With r²SCAN on HSE06 geometries, we obtain for Cl substituting for C next to vanadium substituting for Si in 4H-silicon carbide (4H polytype, charge +2, spin 1, on the quasi-cubic site of C and the quasi-cubic site of Si, about C3v symmetry, nucleus: C with 4 Si at 1.93 to 1.96 Å and 1 V at 2.41 Å, 2.41 Å from the atom with the most spin) a net unpaired spin inside the atomic Voronoi polyhedron of 0.025 electrons.